Computed values

DD-RSH-CAM predicts that Cd on the Ge site in Ge₄S₃Se in P1̄ (ordered alloy, Wyckoff position 2i, coordinated by 3 S at an average distance of 2.44 Å) has a distance from the Cd atom to its nearest neighbour, S (charge 0) of 2.58 Å, a displacement of the Cd atom from the lattice site (charge 0) of 0.33 Å, a distance from the Cd atom to its nearest neighbour, S (charge -2) of 2.65 Å and a displacement of the Cd atom from the lattice site (charge -2) of 0.33 Å.